Calculations on an oxygen vacancy defect in monoclinic hafnium dioxide (space group P2_1/c) (on the O site with 4 Hf neighbours at a mean 2.20 Å, net spin 1 μB at charge +1 and 0 μB at charge 0, in a metastable form at charge +1) with DD-r2SCAN (remark: such values missed their lab check) yield an emission linewidth at 0 K for electron capture by the +1 charge state of 0.49 eV.